Relaxed structures from a DFT study of interstitial Ag at the Frank partial of interstitial type in Si (Fd-3m)

They can include metastable forms and reference structures, such as a clean host or a free molecule. Learned potentials proposed many of the starting structures, and made any amorphous part.

The host after the guest has left (Si624), relaxed in r2SCAN:
624
Lattice="20.0514 -20.3168 -0.0005 20.2121 20.3168 -0.0013 0 0 15.3992" pbc="T T T"
Si 25.362 -12.405 0.014
Si 25.378 -10.064 0.043
Si 18.662 -9.747 0.024
Si 14.132 -9.13 0.022
Si 20.912 -9.005 0.034
Si 29.879 -6.487 0.023
Si 29.989 6.702 0.035
Si 18.807 9.022 0.029
Si 25.59 9.21 0.015
Si 21.055 9.773 0.015
Si 14.321 10.061 0.037
Si 27.666 -9.546 0.08
Si 27.65 -7.168 0.083
Si 14.146 -6.744 0.053
Si 20.944 -6.651 0.065
Si 23.228 -5.97 0.071
Si 16.384 -5.882 0.067
Si 23.301 -3.587 0.097
Si 16.403 -3.504 0.113
Si 25.613 -2.906 0.09
Si 11.808 -2.798 0.123
Si 18.686 -2.732 0.112
Si 21.099 2.747 0.109
Si 23.391 3.516 0.094
Si 16.48 3.603 0.127
Si 29.983 4.354 0.073
Si 23.367 5.907 0.06
Si 16.515 5.98 0.085
Si 9.787 6.547 0.117
Si 18.795 6.669 0.069
Si 25.587 6.818 0.057
Si 12.051 7.133 0.1
Si 12.041 9.515 0.07
Si 25.856 -0.48 0.166
Si 18.769 -0.361 0.173
Si 21.066 0.372 0.16
Si 14.189 2.892 0.155
Si 27.993 2.944 0.184
Si 9.768 4.154 0.17
Si 14.195 0.475 0.272
Si 11.927 -0.289 0.427
Si 28.235 0.456 0.486
Si 8.281 -1.326 1.477
Si 5.99 -1.128 1.603
Si 35.776 -1.93 1.747
Si 33.665 -1.08 1.703
Si 5.937 1.132 1.658
Si 33.707 1.183 1.662
Si 31.443 1.451 1.686
Si 3.824 1.954 1.747
Si 37.766 1.988 1.741
Si 22.043 18.357 1.736
Si 19.703 -19.142 1.756
Si 35.586 -4.234 1.85
Si 8.498 -3.616 1.85
Si 19.914 15.221 1.848
Si 22.108 16.017 1.837
Si 19.889 19.163 1.754
Si 24.119 -16.066 1.875
Si 17.569 -15.987 1.866
Si 19.763 -15.201 1.872
Si 26.449 -13.261 1.937
Si 13.103 -13.158 1.906
Si 19.762 -12.869 1.908
Si 15.285 -12.2 1.913
Si 21.997 -12.146 1.92
Si 15.289 -9.846 1.941
Si 10.815 -9.527 1.92
Si 30.977 -7.46 1.947
Si 10.859 -7.156 1.905
Si 6.375 -4.743 1.851
Si 33.285 -4.714 1.859
Si 31.217 3.749 1.937
Si 6.366 4.732 1.899
Si 33.338 4.838 1.894
Si 22.207 9.032 1.944
Si 28.882 9.669 1.933
Si 17.689 9.822 1.947
Si 24.428 9.907 1.936
Si 17.696 12.161 1.902
Si 24.427 12.264 1.895
Si 19.93 12.888 1.893
Si 13.232 13.273 1.912
Si 26.607 13.251 1.881
Si 28.747 -10.459 2.005
Si 22.021 -9.81 1.954
Si 24.297 -9.187 1.968
Si 17.518 -9 1.952
Si 24.322 -6.822 1.995
Si 17.538 -6.639 1.985
Si 26.602 -6.208 2.008
Si 12.986 -6.007 1.981
Si 19.804 -5.871 1.993
Si 26.651 -3.796 2.034
Si 12.978 -3.576 2.039
Si 19.851 -3.506 2.025
Si 28.91 -3.099 2.039
Si 22.15 -2.783 2.024
Si 15.245 -2.725 2.043
Si 24.538 2.75 2.038
Si 19.93 3.526 2.03
Si 19.943 5.892 1.996
Si 26.735 6.102 2.001
Si 13.124 6.195 2.024
Si 22.207 6.665 1.982
Si 15.403 6.825 2.005
Si 28.832 7.308 1.956
Si 8.704 7.48 2.027
Si 15.415 9.19 1.963
Si 10.95 10.46 1.978
Si 22.263 -0.407 2.061
Si 24.591 0.342 2.074
Si 17.61 0.424 2.102
Si 17.634 2.8 2.051
Si 10.806 3.148 2.129
Si 26.765 3.669 2.072
Si 13.089 3.791 2.07
Si 15.335 -0.333 2.165
Si 10.881 0.715 2.43
Si 28.851 -0.664 2.534
Si 8.816 -0.06 3.339
Si 5.001 -1.911 3.55
Si 30.88 0.11 3.469
Si 7.135 1.597 3.581
Si 34.671 1.968 3.607
Si 20.726 -18.343 3.689
Si 32.537 -1.561 3.661
Si 2.839 -1.154 3.655
Si 36.794 -1.136 3.676
Si 2.814 1.157 3.669
Si 36.81 1.179 3.682
Si 18.884 18.359 3.689
Si 20.834 -16.002 3.79
Si 23.051 -15.269 3.804
Si 16.483 -15.209 3.797
Si 23.084 -12.956 3.841
Si 16.445 -12.888 3.831
Si 18.657 -12.089 3.837
Si 11.964 -10.196 3.841
Si 7.564 -7.656 3.82
Si 9.707 -6.507 3.819
Si 5.165 -4.197 3.765
Si 9.725 -4.122 3.8
Si 32.244 -3.858 3.799
Si 7.45 3.876 3.82
Si 34.53 4.259 3.802
Si 32.135 7.76 3.83
Si 21.046 12.115 3.823
Si 14.326 12.402 3.838
Si 23.254 12.936 3.813
Si 16.604 12.963 3.823
Si 16.619 15.278 3.777
Si 23.209 15.256 3.769
Si 18.837 16.015 3.769
Si 25.364 -12.403 3.861
Si 25.38 -10.061 3.889
Si 18.661 -9.749 3.871
Si 27.665 -9.538 3.923
Si 14.128 -9.141 3.868
Si 20.909 -9.008 3.882
Si 27.661 -7.156 3.924
Si 14.145 -6.751 3.899
Si 20.935 -6.657 3.914
Si 29.919 -6.561 3.906
Si 23.214 -5.975 3.922
Si 16.383 -5.885 3.913
Si 29.935 -4.158 3.916
Si 29.975 4.233 3.863
Si 23.354 5.91 3.917
Si 16.517 5.978 3.934
Si 29.993 6.618 3.851
Si 18.797 6.667 3.919
Si 25.575 6.816 3.92
Si 12.052 7.13 3.936
Si 18.807 9.021 3.877
Si 25.583 9.21 3.873
Si 12.043 9.512 3.895
Si 21.055 9.77 3.866
Si 14.325 10.055 3.882
Si 27.732 10.304 3.853
Si 23.264 -3.598 3.955
Si 16.404 -3.506 3.957
Si 25.548 -2.892 3.968
Si 11.807 -2.797 3.973
Si 18.688 -2.732 3.954
Si 18.77 -0.361 4.006
Si 21.064 0.375 3.985
Si 21.081 2.749 3.963
Si 14.193 2.892 4.004
Si 27.921 2.862 4.006
Si 23.36 3.523 3.958
Si 16.485 3.602 3.976
Si 9.767 4.151 4.018
Si 9.788 6.544 3.964
Si 25.557 -0.466 4.108
Si 14.201 0.475 4.121
Si 11.93 -0.29 4.277
Si 27.787 0.334 4.34
Si 8.272 -1.325 5.327
Si 31.395 1.399 5.383
Si 5.981 -1.127 5.455
Si 5.927 1.132 5.511
Si 33.677 1.169 5.501
Si 19.732 -19.147 5.623
Si 35.826 -1.94 5.62
Si 33.725 -1.095 5.591
Si 3.809 1.95 5.602
Si 37.805 1.986 5.619
Si 22.046 18.356 5.595
Si 19.894 19.159 5.618
Si 24.115 -16.071 5.727
Si 17.569 -15.989 5.712
Si 19.762 -15.203 5.72
Si 13.095 -13.176 5.746
Si 6.37 -4.736 5.704
Si 33.326 -4.736 5.718
Si 35.616 -4.245 5.707
Si 8.495 -3.614 5.7
Si 31.207 3.695 5.747
Si 6.362 4.726 5.747
Si 33.324 4.816 5.73
Si 24.422 12.27 5.747
Si 19.931 12.887 5.744
Si 26.601 13.26 5.734
Si 19.917 15.219 5.701
Si 22.11 16.015 5.69
Si 26.444 -13.268 5.784
Si 19.761 -12.872 5.756
Si 15.277 -12.211 5.757
Si 21.994 -12.151 5.769
Si 28.746 -10.471 5.846
Si 15.283 -9.856 5.788
Si 22.014 -9.817 5.802
Si 10.815 -9.541 5.762
Si 24.29 -9.2 5.816
Si 17.511 -9.01 5.799
Si 31.01 -7.55 5.794
Si 10.86 -7.165 5.75
Si 24.31 -6.837 5.841
Si 17.526 -6.649 5.834
Si 12.987 -6.012 5.827
Si 19.788 -5.883 5.841
Si 26.736 6.067 5.847
Si 22.204 6.662 5.844
Si 28.845 7.257 5.78
Si 22.204 9.031 5.8
Si 15.416 9.187 5.812
Si 28.889 9.634 5.767
Si 17.69 9.819 5.798
Si 24.421 9.914 5.789
Si 10.965 10.401 5.823
Si 17.697 12.157 5.755
Si 13.25 13.252 5.766
Si 26.592 -6.231 5.851
Si 26.628 -3.824 5.873
Si 12.979 -3.578 5.886
Si 19.824 -3.52 5.877
Si 28.903 -3.173 5.881
Si 22.109 -2.797 5.881
Si 15.246 -2.726 5.89
Si 22.137 -0.419 5.947
Si 24.499 2.741 5.903
Si 17.635 2.799 5.907
Si 19.929 3.524 5.893
Si 26.754 3.617 5.921
Si 13.09 3.793 5.917
Si 19.941 5.891 5.852
Si 13.123 6.198 5.87
Si 15.404 6.822 5.854
Si 8.7 7.471 5.872
Si 15.344 -0.334 6.014
Si 24.387 0.34 5.987
Si 17.626 0.423 5.954
Si 10.807 3.148 5.978
Si 28.815 -0.727 6.284
Si 10.883 0.715 6.278
Si 8.819 -0.06 7.185
Si 30.841 0.109 7.191
Si 4.996 -1.909 7.407
Si 7.139 1.597 7.426
Si 34.64 1.959 7.449
Si 32.486 -1.576 7.487
Si 2.833 -1.154 7.518
Si 2.809 1.157 7.536
Si 36.786 1.176 7.53
Si 20.719 -18.348 7.566
Si 20.822 -16.008 7.643
Si 16.479 -15.216 7.64
Si 5.162 -4.195 7.619
Si 9.727 -4.124 7.646
Si 32.238 -3.883 7.632
Si 36.799 -1.138 7.556
Si 34.526 4.252 7.64
Si 16.63 15.274 7.639
Si 23.207 15.257 7.625
Si 18.843 16.015 7.626
Si 18.887 18.359 7.56
Si 23.042 -15.277 7.654
Si 23.073 -12.967 7.691
Si 16.44 -12.895 7.675
Si 25.355 -12.421 7.709
Si 18.65 -12.098 7.684
Si 11.963 -10.201 7.685
Si 25.367 -10.084 7.736
Si 18.651 -9.759 7.719
Si 14.126 -9.144 7.715
Si 20.898 -9.023 7.73
Si 7.569 -7.665 7.66
Si 14.142 -6.754 7.748
Si 29.924 -6.67 7.719
Si 9.709 -6.51 7.663
Si 29.947 -4.311 7.684
Si 7.45 3.876 7.669
Si 29.984 4.195 7.693
Si 30.002 6.593 7.684
Si 32.135 7.753 7.67
Si 18.804 9.023 7.732
Si 25.586 9.209 7.713
Si 21.052 9.774 7.719
Si 14.328 10.047 7.736
Si 27.741 10.291 7.687
Si 21.043 12.118 7.678
Si 14.334 12.391 7.694
Si 23.252 12.936 7.668
Si 16.609 12.959 7.68
Si 27.654 -9.571 7.767
Si 27.647 -7.2 7.761
Si 20.917 -6.674 7.761
Si 23.193 -6.003 7.768
Si 16.378 -5.889 7.763
Si 23.232 -3.629 7.799
Si 16.394 -3.509 7.809
Si 25.515 -2.951 7.809
Si 11.81 -2.798 7.822
Si 18.672 -2.736 7.808
Si 21.086 2.745 7.831
Si 27.929 2.8 7.846
Si 23.375 3.512 7.842
Si 16.481 3.602 7.829
Si 23.361 5.904 7.779
Si 16.514 5.979 7.787
Si 9.787 6.542 7.813
Si 18.794 6.669 7.772
Si 25.581 6.816 7.76
Si 12.054 7.121 7.792
Si 12.048 9.496 7.757
Si 25.482 -0.528 7.922
Si 18.752 -0.364 7.886
Si 21.039 0.371 7.891
Si 14.19 2.895 7.855
Si 9.767 4.15 7.867
Si 14.204 0.476 7.969
Si 11.933 -0.289 8.124
Si 27.704 0.207 8.111
Si 31.355 1.401 9.133
Si 8.282 -1.327 9.173
Si 5.992 -1.127 9.303
Si 33.63 1.159 9.334
Si 33.646 -1.103 9.444
Si 5.941 1.132 9.362
Si 19.685 -19.145 9.489
Si 8.499 -3.617 9.548
Si 35.766 -1.934 9.476
Si 3.827 1.951 9.452
Si 37.741 1.978 9.492
Si 22.107 16.018 9.546
Si 22.036 18.359 9.458
Si 19.879 19.161 9.491
Si 24.115 -16.069 9.576
Si 17.547 -15.995 9.567
Si 19.744 -15.214 9.572
Si 26.443 -13.27 9.635
Si 13.097 -13.172 9.588
Si 19.743 -12.886 9.608
Si 15.278 -12.212 9.603
Si 21.977 -12.173 9.619
Si 15.282 -9.855 9.636
Si 10.819 -9.536 9.607
Si 17.509 -9.012 9.648
Si 10.86 -7.162 9.597
Si 6.375 -4.743 9.55
Si 33.314 -4.742 9.562
Si 35.603 -4.243 9.556
Si 28.864 -3.456 9.591
Si 31.22 3.697 9.594
Si 6.362 4.726 9.598
Si 33.33 4.818 9.567
Si 28.864 7.263 9.616
Si 22.206 9.034 9.649
Si 28.893 9.637 9.607
Si 24.428 9.906 9.636
Si 17.694 12.161 9.616
Si 24.427 12.264 9.595
Si 19.928 12.89 9.6
Si 13.244 13.247 9.614
Si 26.608 13.25 9.578
Si 19.914 15.223 9.561
Si 28.744 -10.476 9.698
Si 21.991 -9.844 9.652
Si 24.264 -9.242 9.663
Si 31.004 -7.554 9.657
Si 24.27 -6.893 9.685
Si 17.524 -6.651 9.683
Si 26.545 -6.319 9.69
Si 12.988 -6.01 9.677
Si 19.785 -5.888 9.691
Si 26.566 -3.947 9.699
Si 12.979 -3.578 9.737
Si 19.815 -3.522 9.726
Si 22.099 -2.808 9.729
Si 15.245 -2.726 9.745
Si 19.924 3.527 9.747
Si 26.807 3.643 9.746
Si 19.941 5.893 9.703
Si 26.751 6.08 9.68
Si 13.122 6.199 9.728
Si 22.204 6.668 9.693
Si 15.402 6.824 9.708
Si 8.699 7.468 9.723
Si 15.414 9.19 9.67
Si 17.688 9.823 9.654
Si 10.962 10.397 9.683
Si 22.199 -0.428 9.829
Si 17.608 0.424 9.818
Si 24.559 2.71 9.777
Si 17.63 2.8 9.76
Si 10.806 3.149 9.829
Si 13.088 3.793 9.771
Si 28.702 -1.137 9.888
Si 15.333 -0.333 9.872
Si 24.505 0.284 9.894
Si 10.886 0.716 10.127
Si 30.604 -0.117 10.667
Si 8.823 -0.063 11.035
Si 5.011 -1.913 11.252
Si 32.368 -1.57 11.334
Si 7.146 1.597 11.279
Si 34.511 1.953 11.325
Si 20.73 -18.346 11.401
Si 2.852 -1.154 11.362
Si 36.731 -1.133 11.419
Si 2.819 1.157 11.376
Si 36.687 1.181 11.402
Si 18.837 18.368 11.42
Si 20.823 -16.006 11.491
Si 23.042 -15.276 11.505
Si 16.454 -15.224 11.497
Si 23.072 -12.967 11.542
Si 16.424 -12.901 11.53
Si 18.637 -12.108 11.537
Si 11.981 -10.162 11.535
Si 7.572 -7.67 11.508
Si 9.711 -6.513 11.513
Si 29.904 -4.303 11.538
Si 5.168 -4.199 11.466
Si 9.728 -4.127 11.496
Si 32.2 -3.887 11.461
Si 7.451 3.878 11.52
Si 34.49 4.252 11.502
Si 30.06 6.708 11.539
Si 32.181 7.81 11.523
Si 27.747 10.285 11.534
Si 21.046 12.118 11.527
Si 23.256 12.934 11.515
Si 16.597 12.971 11.536
Si 16.61 15.29 11.497
Si 23.212 15.255 11.473
Si 18.827 16.021 11.48
Si 25.353 -12.422 11.562
Si 25.363 -10.085 11.589
Si 18.64 -9.77 11.572
Si 27.651 -9.577 11.621
Si 14.141 -9.125 11.566
Si 20.884 -9.042 11.582
Si 27.639 -7.21 11.616
Si 14.15 -6.74 11.599
Si 20.899 -6.698 11.613
Si 29.909 -6.662 11.59
Si 23.17 -6.046 11.618
Si 16.386 -5.881 11.616
Si 23.181 -3.686 11.639
Si 25.448 -3.076 11.644
Si 30.114 4.371 11.568
Si 23.367 5.907 11.618
Si 16.513 5.98 11.638
Si 18.793 6.67 11.622
Si 25.593 6.805 11.607
Si 12.052 7.13 11.65
Si 18.806 9.023 11.582
Si 25.593 9.2 11.563
Si 12.042 9.51 11.621
Si 21.054 9.775 11.569
Si 14.322 10.058 11.591
Si 14.321 12.405 11.554
Si 16.403 -3.504 11.662
Si 11.808 -2.799 11.673
Si 18.685 -2.732 11.664
Si 18.762 -0.362 11.734
Si 21.054 0.372 11.736
Si 21.092 2.746 11.672
Si 14.188 2.894 11.707
Si 28.112 3.102 11.673
Si 23.381 3.518 11.67
Si 16.479 3.604 11.68
Si 9.767 4.153 11.719
Si 9.787 6.546 11.666
Si 25.624 -0.704 11.839
Si 14.196 0.476 11.824
Si 11.929 -0.289 11.978
Si 28.002 -0.92 12.178
Si 29.279 1.069 12.171
Si 8.285 -1.327 13.024
Si 5.996 -1.128 13.153
Si 5.941 1.131 13.209
Si 33.41 1.19 13.196
Si 19.704 -19.144 13.316
Si 28.788 -3.122 13.298
Si 35.649 -1.892 13.333
Si 33.491 -1.064 13.309
Si 3.827 1.953 13.299
Si 37.766 1.983 13.304
Si 22.049 18.356 13.293
Si 19.897 19.163 13.316
Si 24.117 -16.067 13.426
Si 17.553 -15.992 13.411
Si 19.749 -15.207 13.42
Si 6.377 -4.745 13.399
Si 33.277 -4.706 13.415
Si 35.568 -4.212 13.407
Si 8.5 -3.618 13.398
Si 6.364 4.729 13.449
Si 24.429 12.263 13.443
Si 19.929 12.891 13.446
Si 26.61 13.248 13.427
Si 19.913 15.224 13.405
Si 22.109 16.015 13.391
Si 26.445 -13.265 13.487
Si 13.108 -13.125 13.461
Si 19.75 -12.878 13.458
Si 15.289 -12.188 13.465
Si 21.985 -12.161 13.471
Si 15.29 -9.837 13.493
Si 22.004 -9.829 13.504
Si 10.821 -9.533 13.462
Si 24.279 -9.219 13.518
Si 17.517 -9 13.503
Si 30.981 -7.511 13.535
Si 10.861 -7.16 13.451
Si 24.294 -6.863 13.54
Si 17.533 -6.64 13.538
Si 12.989 -6.008 13.528
Si 19.796 -5.878 13.546
Si 26.591 -3.917 13.54
Si 31.126 1.577 13.504
Si 33.362 4.879 13.459
Si 19.943 5.893 13.549
Si 26.756 6.084 13.542
Si 22.207 6.667 13.535
Si 28.865 7.277 13.476
Si 22.208 9.033 13.495
Si 15.413 9.191 13.518
Si 28.892 9.647 13.465
Si 17.688 9.823 13.501
Si 24.431 9.906 13.482
Si 10.955 10.427 13.549
Si 17.695 12.16 13.459
Si 13.224 13.276 13.471
Si 28.743 -10.467 13.556
Si 26.577 -6.294 13.552
Si 12.979 -3.577 13.588
Si 19.838 -3.513 13.584
Si 22.132 -2.798 13.586
Si 15.246 -2.726 13.595
Si 24.578 2.725 13.578
Si 17.632 2.8 13.606
Si 19.927 3.527 13.589
Si 26.829 3.647 13.606
Si 13.087 3.795 13.622
Si 31.22 3.878 13.568
Si 13.121 6.201 13.579
Si 15.401 6.826 13.558
Si 8.7 7.476 13.577
Si 22.238 -0.417 13.653
Si 15.335 -0.334 13.72
Si 24.558 0.308 13.692
Si 17.611 0.424 13.663
Si 10.805 3.151 13.679
Si 10.882 0.717 13.979
Si 8.821 -0.062 14.887
Si 5.009 -1.913 15.099
Si 7.144 1.598 15.128
Si 34.562 1.961 15.091
Si 20.73 -18.342 15.24
Si 2.849 -1.154 15.206
Si 36.763 -1.126 15.218
Si 2.818 1.157 15.221
Si 36.728 1.189 15.204
Si 18.859 18.365 15.233
Si 20.828 -16.002 15.338
Si 5.169 -4.2 15.314
Si 9.727 -4.125 15.347
Si 32.184 -3.827 15.333
Si 32.302 -1.505 15.261
Si 30.572 0.219 15.289
Si 16.606 15.29 15.327
Si 23.212 15.254 15.32
Si 18.826 16.021 15.321
Si 23.047 -15.269 15.353
Si 16.483 -15.214 15.351
Si 23.081 -12.957 15.392
Si 16.443 -12.889 15.383
Si 18.655 -12.089 15.389
Si 11.967 -10.174 15.396
Si 7.571 -7.664 15.361
Si 9.71 -6.51 15.366
Si 29.851 -4.03 15.368
Si 7.452 3.878 15.37
Si 34.529 4.254 15.361
Si 32.146 7.79 15.391
Si 27.744 10.293 15.391
Si 21.047 12.116 15.373
Si 14.319 12.409 15.393
Si 23.258 12.932 15.363
Si 16.597 12.972 15.374
